Computed values

La₂Si₂O₇ (amorphous), one Ar atom, at one cell's bottleneck, in a ring of 4 La, 1 Si and 5 O atoms, centred 1.68 Å from the nearest atom of the undisturbed glass, closest contact Ar to O 2.60 Å
functional: r2SCAN+rVV10
remark: a learned potential made the glass; bonds of the glass change; one of the path's saddles is unconfirmed, so the barrier may be too low
hop length d over the migration barrier: 4.2 Å
largest net atomic displacement in the glass network on barrier crossing: 1.9 Å
activation energy for that single hop out of the shallower well (coarser computational settings): 0.04 eV
single-hop migration barrier from the deeper site (coarser settings): 1.58 eV